Calculated properties

A P interstitial in cristobalite-like germanium diselenide [I-42d, No. 122] (with the pure elements as reservoirs) was studied in r2SCAN+rVV10 with HSE06 band edges (remark: a lower state may be missing; not checked against measurements), where its formation energy with Fermi level in mid gap equals 1.78 eV and its most stable charge with Fermi level in mid gap equals -1 e.
Within r2SCAN with HSE06 band edges, W on Al's site in CuAu-ordered GaAlAs2 [P-4m2] (an ordered alloy, with the pure elements as reservoirs) (remark: not checked against measurements) is found to have a formation energy with Fermi level in mid gap of 3.77 eV and a most stable charge with Fermi level in mid gap of 1 e.